Within r2SCAN+rVV10, one Ti adatom on monolayer WSe₂ stretched biaxially by 1.5% is found to have a d_min(adatom–Se) at the saddle point of the lowest-energy hopping path of 2.69 Å, a saddle-point height over the outermost atom of the clean surface, lowest-energy hopping path of 2.11 Å, a Bader charge at the transition state for the most favourable hop of 0.58 e and a Hirshfeld spin moment (absolute value) of the diffusing adatom at the top of the lowest hopping barrier of 3.05 μ_B.